DFT results

## titanium monosilicide (TiSi) (Pnma), vacancy-mediated Ge diffusion, substituting for Si, with an Si vacancy partner, cell setting b < c < a
PBEsol on r2SCAN geometries results
remark: not checked against measurements; activation energies built on it missed their lab check
activation energy for migration in the [100] direction: 3.08 eV
upper limit on the migration energy for diffusion in all three dimensions: 3.11 eV
energy of the highest solute–vacancy exchange transition state above the lowest-energy solute–vacancy pair: 2.69 eV

## AlN(0001) with a 3:4 ratio of adsorbed F to top-layer Al, C atom (bonded to 3 H and C; C-C 1.48 Å) of intact adsorbed acetylacetone (enol), areal coverage of 1.00 per square nanometer
r2SCAN+rVV10 results
remark: the slab has an unscreened polarization field; a bond of the surface opens
d_min(C–H): 1.08 angstrom
longest C–H bond: 1.09 angstrom
vertical position with respect to the top non-H surface atom prior to adsorption: 2.3 angstrom

## bare GaSb(110), etch step *GaBr + HBr(g) → *GaBr-Br + H (on 1 Sb), where Br is shared with Ga (HBr splitting its H-Br bond; once the site has reacted with 1 HBr), 1.58 nm² cell
r2SCAN+rVV10 results
newly formed Ga–Br bond distance in the product state: 2.50 angstrom

## bare (10-10) surface of wurtzite ZnO, reaction AlMe3 → AlMe2* + Me* (dissociative adsorption), in-plane supercell area 1.34 nm²
rev-vdW-DF2//r2SCAN+rVV10 results
remark: r2SCAN+rVV10 missed its lab check on barriers
surface reaction barrier from the adsorbed reactant, E_act: 1.23 eV
E_TS relative to separated reactants: -0.92 eV
E_a,rev: 0.04 eV
overall activation energy, largest rise from any state to a later one: 1.23 eV

## H3PO4-assisted aqueous hydrolysis of the B-N bond in the boron nitride cluster model B(NH2)2-NHB(NH2)2, associative pathway, 3 additional explicit waters, etchant concentration 1 mol/L
ωB97M-V/C-PCM//B3LYP-D4 results
remark: this method missed its lab check
ΔG_RC relative to isolated reactants (T = 25 °C): 23.4 kJ mol⁻¹
free energy of TS1 (B–O formation with H transfer) relative to the isolated reactants at 25 °C: 46.7 kJ mol⁻¹
Gibbs free energy at 25 °C of adduct intermediate Int1 referenced to the infinitely separated reactants: 4.6 kJ mol⁻¹
G(TS2) − G(separated reactants) for H transfer at 25 °C: 6.3 kJ mol⁻¹
Gibbs free energy change from the separated reactants to the second intermediate, an adduct, at 25 °C: -35.3 kJ mol⁻¹
ΔG(separated reactants → H-transfer TS3) at 25 °C: -20.5 kJ mol⁻¹

## Ni occupying Ru sites at the coincidence-lattice interface of RuAl(110) against Ta-terminated TaN(0001) (WC structure), substitution at the most open Ru site, coverage one solute per 1.51 nm², 6 and 10 surface cells matched, relative rotation 24.7°, TaN strained 1.6% and -0.5%
DFT (r2SCAN) results
remark: not checked against measurements; an idealized interface, with no sites tried inside the TaN
E_seg vs. substitutional solute in bulk RuAl (E_seg < 0: segregation favored): 0.72 eV

## monoclinic zirconia, complex of Zr-site Ge and Zr-site Ge, charge 0, atom: O with 1 Ge at 1.88 Å and 2 Zr at 2.20 to 2.22 Å, 1.9 Å from the defect
r2SCAN ΔSCF results
remark: such values missed their lab check
O 1s BE shift referenced to the same crystallographic site in the pristine host: -0.08 eV
ΔE_B(O 1s) relative to the perfect-crystal O site average: 0.14 eV
O 1s initial-state CLS vs. the equivalent site in defect-free bulk: 0.00 eV
ΔE_B(O 1s) due to final-state effects (vs. the same site in the pristine host): -0.08 eV

## wurtzite indium nitride, In-site Zr, charge +1, defect conc. 1E20 cm-3, w/o free-carrier scattering
r2SCAN + T-matrix and Boltzmann transport results
remark: this method missed its lab check on dopants that give free carriers
average inverse relaxation time for phonon-defect scattering at 0.5 THz (mass term only): 0.00085 ns⁻¹
average inverse relaxation time for phonon-defect scattering at 1 THz (mass term only): 0.014 ns⁻¹
average inverse relaxation time for phonon-defect scattering at 1.5 THz (mass term only): 0.074 ns⁻¹
average inverse relaxation time for phonon-defect scattering at 2 THz (mass term only): 0.27 ns⁻¹
average inverse relaxation time for phonon-defect scattering at 3 THz (mass term only): 3.2 ns⁻¹
average inverse relaxation time for phonon-defect scattering at 4 THz (mass term only): 5.9 ns⁻¹

## a-InGaO (In:Ga = 1:1), O atom (neighbours Ga at 1.83 Å (which has 4 O), Ga at 1.94 Å (4 O), In at 2.08 Å (5 O); 2.47 Å from the defect) at interstitial H (charge -1; as H on metal; nearest metals Ga at 1.6 Å, In at 2.0 Å, Ga at 2.7 Å, In at 2.7 Å and Ga at 3.3 Å)
LAK ΔSCF on r2SCAN geometries results
remark: not checked against measurements; a learned potential made the glass; usually not the lowest form at this charge; without the cell's charged background, about 0.2 eV higher per unit of positive charge
O 1s chemical shift in binding energy, referenced to the average of all O sites in the defect-free film: -0.09 eV

## α-cristobalite SiO2(101) with a single-silanol density of 4.9 nm⁻², band of the Si-O stretch of OH bonded to Si (mixed with the motion of the slab's own bonds; bend of OH bonded to Si; the lower in wavenumber of 2 such; one mode per cell) at the reacting site before the step Zn-O-H* + Hf(NMe2)4 → Zn-O-Hf(NMe2)3* + HNMe2 (earlier: ZnMe2 binds at O-H and loses Me as CH4, then H2O replaces the grafted group's Me with OH, releasing CH4), 1.6 nm² per periodic cell
r2SCAN+rVV10 results
remark: such values missed their lab check in r2SCAN+rVV10
ω_harm: 909 cm^-1
ω_harm (D in place of H): 924 cm^-1

## C-on-O substitutional defect near the amorphous HfO2/amorphous InGaZnO4 heterointerface, in the amorphous InGaZnO4, 6.7 Å away from interface 1
TASK results
remark: one site in one model; the glass itself may hold the carrier; includes a wider rearrangement of the stack; an unsure charge correction; the same calculation in HSE06 missed its lab check
+6/+2 trap level above the valence band edge of amorphous InGaZnO4: 2.13 eV

## amorphous In-Ga-Zn-O (In:Ga:Zn = 2:3:1), O atom (bonded to 2 In, 1 Ga and 1 Zn; 3.64 Å from the defect) at interstitial H (charge -1; as a hydroxyl; nearest metals Zn at 2.4 Å, In at 2.5 Å, In at 2.5 Å, Ga at 2.7 Å and Ga at 2.7 Å)
DFT (r2SCAN) results
remark: such values missed their lab check; a learned potential made the glass; metals trap two of the electrons, and in HSE06 such forms are almost never as stable as charge +1
oxygen-17 quadrupolar coupling C_Q: -2.61 MHz
quadrupolar asymmetry parameter η_Q: 0.87

## monoclinic HfO2(010) film with W(110) top and bottom electrodes and 5.6 × 10¹⁴ cm⁻² of extra oxygen, Hf atom (bonded to 8 O at 2.01 to 2.36 Å; bonded to the added O; 3.1 Å into the monoclinic HfO2(010) from the electrode's outer plane) at interstitial O (1.3 Å outside the electrode's outer plane) in a stack
PBEsol ΔSCF on r2SCAN geometries results
remark: atoms' shifts narrowly missed their lab check; one small model of the interface; a final state screened by an electron from the metal, up to 1 eV under the poorly screened one; the oxide's binding energies are probably too high
Hf 4f binding-energy shift from gaseous HfF4 (Fermi-level reference for the solid, vacuum-level reference for the gas): -8.35 eV

## a bilayer of GaSe-type Ga2SSe (S-Ga-Ga-Se from the bottom) on SnS2 in AbC AccA stacking, sites lettered from the bottom, anions in capitals, strained to a common lattice
optB86b-vdW results
remark: not checked against measurements; sensitive to the choice of valence shells
interlayer spacing d (between the facing atomic planes): 3.053 angstrom

## anatase cell of 16 TiO2 units in which neodymium replaces 1 of the titanium atoms and fluorine replaces 1 of the oxygen atoms, lowest in energy of the arrangements tried, cell shape and volume relaxed, space group P1
DD-PBE0 on r2SCAN+rVV10 geometries results
remark: not checked against measurements; 4f levels left out
calculated electronic band gap: 3.6 eV

## a-InZnO (In:Zn = 1:2), O atom (bonded to 2 In and 2 Zn; 3.96 Å from the defect) at an O vacancy holding one H (charge +1; as H on metal; the missing O was bonded to 5 Zn; nearest metals Zn at 1.9 Å, Zn at 2.0 Å, Zn at 2.1 Å, Zn at 2.4 Å and Zn at 2.5 Å)
LAK on r2SCAN geometries results
remark: such values missed their lab check; a learned potential made the glass
oxygen-17 quadrupolar coupling C_Q: 3.05 MHz